According to HSE06, the potassium hexabromoosmate(001) surface (space group C2/m) (17.8 Å slab) has a largest single-site spin moment (m_max) of 1.477 μ_B.
According to r2SCAN, a Pb_Ti center in γ-titanium aluminide (space group P4/mmm) (1 of 16 replaced) has a lattice parameter a of 2.824 Å, a cell parameter along the c axis of 4.108 Å, an average distance from the dopant site to its 12 nearest neighbors of 2.908 Å and a ΔV_atom/V_atom of 2.002 %.
According to HSE06, the MnTaGe(10-10) surface (space group P-62m) (11.1 Å slab) has a density of states within about 0.2 eV of the Fermi energy of 0.275 states/eV per atom, a spin polarisation in the vicinity of the Fermi level of 13.34 % and a largest single-site spin moment (m_max) of 3.833 μ_B.
According to HSE06+D3, a nanosheet of CdAt2 (space group R-3m) (1 monolayer) has an electron affinity χ of 3.54 eV.
At the HSE06 level, SiSn (space group C2) shows a lattice parameter a of 13.20 Å, a unit-cell parameter b of 5.978 Å, a cell parameter along the c axis of 9.406 Å, a mass density of 4.592 g/cm^3, an average nearest-neighbour interatomic distance of 2.495 Å and a β angle of the conventional unit cell of 134.3 degrees.
According to HSE06, a (11-20) surface slab of BiSrO3 (ca. 12 Å thick, in the ordered crystal's own setting) has a theoretical band-gap energy of 1.79 eV.
At the MACE-MPA-0 (machine-learned potential) level, Pb2SnSSe2 (space group P-3m1) shows a bulk modulus K of 46 GPa.
According to HSE06, ZnAl2Se3Te (space group P1) has a theoretical largest energy gap near the Fermi level of 2.768 eV and a theoretical HOMO-LUMO gap of 2.768 eV.